Computed values

* a-InGaZnO (In:Ga:Zn = 4:1:1), O atom (bonded to 1 In and 2 Ga at 1.84 to 2.22 Å), melt-quench model no. 2, without defects: LAK on r2SCAN geometries (remark: such values missed their lab check; a learned potential made the glass) ¹⁷O C_Q 3.87 MHz
* amorphous form of InGaZnO4, O atom (bonded to 3 In and 1 Zn; 2.46 Å from the defect) at an O vacancy holding one H (charge -1; as H on metal; the missing O was bonded to 2 In and 1 Zn; nearest metals In at 2.0 Å, In at 2.1 Å, Zn at 2.4 Å, Ga at 2.8 Å and Ga at 2.9 Å): r2SCAN (remark: such values missed their lab check; a learned potential made the glass; metals trap two of the electrons, and in HSE06 such forms are almost never as stable as charge +1) ¹⁷O C_Q -2.71 MHz, EFG asymmetry parameter η 0.72
* a-InGaZnO (In:Ga:Zn = 2:2:1), O atom (bonded to 2 In and 1 Ga; 3.04 Å from the defect) at interstitial H (charge -1; as H on metal; nearest metals In at 2.0 Å, Ga at 2.1 Å, In at 2.2 Å, Ga at 2.6 Å and Ga at 3.0 Å): r2SCAN (remark: such values missed their lab check; a learned potential made the glass; usually not the lowest form at this charge) ¹⁷O C_Q 5.44 MHz, EFG asymmetry parameter η 0.56
* a-InGaZnO (In:Ga:Zn = 3:1:2), O atom (bonded to 2 In and 1 Zn; 3.31 Å from the defect) at interstitial H (charge -1; as a hydroxyl; nearest metals Ga at 2.4 Å, In at 2.6 Å, In at 2.7 Å, Zn at 3.3 Å and In at 3.6 Å): LAK on r2SCAN geometries (remark: such values missed their lab check; a learned potential made the glass; it may ionize in a larger cell; metals trap two of the electrons, and in HSE06 such forms are almost never as stable as charge +1) ¹⁷O C_Q 3.79 MHz
* a-InGaZnO (In:Ga:Zn = 2:3:1), O atom (bonded to 2 In, 1 Ga and 1 Zn; 2.82 Å from the defect) at interstitial H (charge +1; as a hydroxyl; nearest metals Ga at 2.4 Å, In at 2.6 Å, In at 2.9 Å, Zn at 3.0 Å and Ga at 3.1 Å): r2SCAN (remark: such values missed their lab check; a learned potential made the glass; includes a lasting rearrangement of the glass) ¹⁷O C_Q 1.89 MHz, EFG asymmetry parameter η 0.53
* a-InGaZnO (In:Ga:Zn = 4:2:3), O atom (bonded to 1 Ga and 3 Zn at 1.86 to 2.15 Å), melt-quench model no. 4, without defects: LAK on r2SCAN geometries (remark: such values missed their lab check; a learned potential made the glass; the sign means little, as η is near 1) ¹⁷O C_Q -2.01 MHz
* a-InGaZnO (In:Ga:Zn = 3:1:1), O atom (bonded to 4 In at 2.15 to 2.31 Å), melt-quench model no. 2, without defects: r2SCAN with semicore states (remark: such values missed their lab check; a learned potential made the glass; the sign means little, as η is near 1) ¹⁷O C_Q -1.98 MHz
* amorphous form of In2O3, O atom (bonded to 3 In at 2.04 to 2.14 Å), melt-quench model no. 2, without defects: r2SCAN with semicore states (remark: such values missed their lab check; a learned potential made the glass) ¹⁷O C_Q 5.58 MHz
* non-crystalline Ga-Zn oxide of metal composition Ga:Zn = 5:1, O atom (bonded to 3 Ga; 2.62 Å from the defect) at interstitial H (charge -1; as a hydroxyl; nearest metals Ga at 2.3 Å, Zn at 2.8 Å, Ga at 3.0 Å, Ga at 3.1 Å and Ga at 3.1 Å): HSE06 on r2SCAN geometries (remark: such values missed their lab check; a learned potential made the glass; metals trap two of the electrons, and in HSE06 such forms are almost never as stable as charge +1) ¹⁷O C_Q 5.35 MHz
* amorphous In-Zn oxide (In:Zn = 1:1), O atom (bonded to 2 In and 2 Zn at 1.97 to 2.30 Å), defect-free, quenched sample 4: HSE06 on r2SCAN geometries (remark: such values missed their lab check; a learned potential made the glass) ¹⁷O C_Q 2.19 MHz
* non-crystalline In-Zn oxide of metal composition In:Zn = 1:5, O atom (bonded to 4 Zn; 3.40 Å from the defect) at interstitial H (charge -1; as a hydroxyl; nearest metals Zn at 2.4 Å, Zn at 2.5 Å, Zn at 2.5 Å, Zn at 2.6 Å and Zn at 2.7 Å): r2SCAN (remark: such values missed their lab check; a learned potential made the glass; metals trap two of the electrons, and in HSE06 such forms are almost never as stable as charge +1; includes a lasting rearrangement of the glass) ¹⁷O C_Q -2.08 MHz, EFG asymmetry parameter η 0.88
* a-InGaZnO (In:Ga:Zn = 2:1:1), O atom (bonded to 2 In, 1 Ga and 1 Zn at 1.85 to 2.33 Å), melt-quench model no. 5, without defects: r2SCAN (remark: such values missed their lab check; a learned potential made the glass) ¹⁷O C_Q -1.76 MHz, EFG asymmetry parameter η 0.60
* a-InGaZnO (In:Ga:Zn = 1:3:6), O atom (bonded to 1 In, 1 Ga and 1 Zn; 3.23 Å from the defect) at an O vacancy (charge +2; the missing O was bonded to 4 Zn; nearest metals Zn at 2.2 Å, Zn at 2.3 Å, Zn at 2.5 Å, Zn at 2.6 Å and Zn at 2.7 Å): LAK on r2SCAN geometries (remark: such values missed their lab check; a learned potential made the glass) ¹⁷O C_Q 4.13 MHz
* amorphous In-Ga-Zn oxide (In:Ga:Zn = 5:1:3), O atom (bonded to 2 In and 2 Zn; 3.77 Å from the defect) at an O vacancy holding one H (charge +1; as H on metal; the missing O was bonded to 1 Ga and 2 Zn; nearest metals Ga at 1.9 Å, Zn at 2.0 Å, Zn at 2.3 Å, In at 3.0 Å and Ga at 3.4 Å): HSE06 on r2SCAN geometries (remark: such values missed their lab check; a learned potential made the glass) ¹⁷O C_Q -3.37 MHz
* a-InGaZnO (In:Ga:Zn = 1:1:2), O atom (bonded to 1 In and 3 Zn at 1.94 to 2.22 Å), melt-quench model no. 1, without defects: LAK on r2SCAN geometries (remark: such values missed their lab check; a learned potential made the glass) ¹⁷O C_Q -1.39 MHz
* non-crystalline In-Ga oxide of metal composition In:Ga = 1:1, O atom (bonded to 1 In and 2 Ga; 3.92 Å from the defect) at interstitial H (charge -1; as a hydroxyl; nearest metals Ga at 2.3 Å, In at 2.5 Å, In at 2.8 Å, In at 3.1 Å and In at 3.4 Å): LAK on r2SCAN geometries (remark: such values missed their lab check; a learned potential made the glass; metals trap two of the electrons, and in HSE06 such forms are almost never as stable as charge +1; includes a lasting rearrangement of the glass) ¹⁷O C_Q 5.92 MHz
* amorphous form of Ga2O3, O atom (bonded to 3 Ga; 3.32 Å from the defect) at an O vacancy holding one H (charge +1; as H on metal; the missing O was bonded to 4 Ga; nearest metals Ga at 1.8 Å, Ga at 2.1 Å, Ga at 2.2 Å, Ga at 2.3 Å and Ga at 3.4 Å): HSE06 on r2SCAN geometries (remark: such values missed their lab check; a learned potential made the glass) ¹⁷O C_Q 5.69 MHz
* non-crystalline Ga-Zn oxide of metal composition Ga:Zn = 2:1, O atom (bonded to 2 Ga and 1 Zn; to 1 Ga and 2 Zn without the defect; 2.75 Å from the defect) at interstitial H (charge -1; as H on metal; nearest metals Zn at 1.6 Å, Zn at 1.7 Å, Zn at 2.4 Å, Zn at 2.8 Å and Ga at 3.5 Å): r2SCAN (remark: such values missed their lab check; a learned potential made the glass; usually not the lowest form at this charge; includes a lasting rearrangement of the glass) ¹⁷O C_Q 4.75 MHz, EFG asymmetry parameter η 0.60
* non-crystalline In-Ga oxide of metal composition In:Ga = 1:5, O atom (bonded to 1 In and 2 Ga at 1.87 to 2.13 Å), melt-quench model no. 2, without defects: r2SCAN with semicore states (remark: such values missed their lab check; a learned potential made the glass) ¹⁷O C_Q 6.55 MHz
* non-crystalline In-Ga oxide of metal composition In:Ga = 3:1, O atom (bonded to 4 In at 2.12 to 2.40 Å), melt-quench model no. 4, without defects: HSE06 on r2SCAN geometries (remark: such values missed their lab check; a learned potential made the glass) ¹⁷O C_Q -3.09 MHz
* non-crystalline Ga-Zn oxide of metal composition Ga:Zn = 1:5, O atom (bonded to 4 Zn; 3.15 Å from the defect) at an O vacancy (charge +2; the missing O was bonded to 1 Ga and 2 Zn; nearest metals Zn at 2.0 Å, Ga at 2.0 Å, Zn at 2.5 Å, Zn at 3.2 Å and Ga at 3.2 Å): LAK on r2SCAN geometries (remark: such values missed their lab check; a learned potential made the glass; the sign means little, as η is near 1) ¹⁷O C_Q 1.21 MHz